Calculated properties

| compound | case | method | remark | common logarithm of the reaction rate in s⁻¹ per open site under 1 Torr of reactant gas at 200 °C | common logarithm of the reaction rate in s⁻¹ per open site under 1 Torr of reactant gas at 300 °C | common logarithm of the reaction rate in s⁻¹ per open site under 1 Torr of reactant gas at 400 °C |
|---|---|---|---|---|---|---|
| SiO₂(101) (α-cristobalite, 4.9 single silanols/nm²) | reaction O-SiH2I* + NH2 → O-SiHI* + NH3 (hydrogen abstraction by a radical; following O-H* + SiH2I2 → O-SiH2I* + HI; the grafted Si is bonded to one O of the surface), computational cell spanning 1.63 nm^2 | transition-state theory on RPBE//r2SCAN+rVV10 | not checked against measurements; depends by tenths of an eV on whether the radical is hydrogen-bonded; depends on whether the radical takes a hydrogen bond | 4.8 | 4.4 | 4.1 |